| Formula | Symmetry | System | Method | Remark | Result |
|---|---|---|---|---|---|
| BiNbO4 | C2/c, no. 15 | W on the Nb site (WNb), 1 out of 4 | r²SCAN | - | net spin moment of the cell 1 μB |
| chalcopyrite CdSnP2 | I-42d | Er substituting for Sn, 1 in 8 | GGA-PBEsol | doubtful | net spin moment of the cell 2.784 μB; largest spin moment on one atom 2.683 μB |
| CoNi3Al2 | P4mm, no. 99 | neutral Ni vacancy (VNi) (site 2 of 3), supercell of 24 atoms | SCAN | doubtful | net spin moment of the cell 6.362 μB |
| Ruddlesden-Popper Ba2ZrO4 | I4/mmm | Rh substituting for Zr, 1 in 5 | r²SCAN | - | net spin moment of the cell 1 μB; largest spin moment on one atom 0.496 μB |
| InAl5P3Sb3 | P3m1 | Cd substituting for In, 1 in 4 | r²SCAN | doubtful: the moment doesn't fit the electron count, so bands are partly filled on this k-mesh | net spin moment of the cell 0.556 μB; largest spin moment on one atom 0.083 μB |
| ilmenite-type ZnTiO3 | - | Re on the Zn site (ReZn), 1 out of 8 | r2SCAN+rVV10 | - | net spin moment of the cell 1 μB; largest spin moment on one atom 1.036 μB |
| SnSb2Te4 | R-3m, no. 166 | W on the Sb site (WSb), 1 out of 8 | r²SCAN | - | net spin moment of the cell 3 μB; largest spin moment on one atom 2.014 μB |
| BaPbZr2O6 | Cm, no. 8 | N on the O site (NO) (site 2 of 4), 1 out of 24 | GGA-PBEsol | - | net spin moment of the cell 1 μB; largest spin moment on one atom 0.593 μB |
| Ni6Cu7Al | Amm2, no. 38 | Au on the Ni site (AuNi) (site 6 of 6), 16.7% Au substitution | r²SCAN | doubtful | net spin moment of the cell 1.913 μB |
| Cu2HgGeS3Se | Cm, no. 8 | In on the Hg site (InHg), 1 out of 4 | r²SCAN | doubtful | net spin moment of the cell 0.167 μB; largest spin moment on one atom 0.022 μB |
| ZnAl6SnN8 | P-42m, no. 111 | Pb on the Al site (PbAl) (site 3 of 3), 1 out of 12 | r²SCAN | doubtful: the moment doesn't fit the electron count, so bands are partly filled on this k-mesh | net spin moment of the cell 0.778 μB; largest spin moment on one atom 0.131 μB |
| AgIF6 | Fm-3m, no. 225 | Pt on the Ag site (PtAg), 1 out of 4 | LDA | doubtful | net spin moment of the cell 0.371 μB; largest spin moment on one atom 0.045 μB |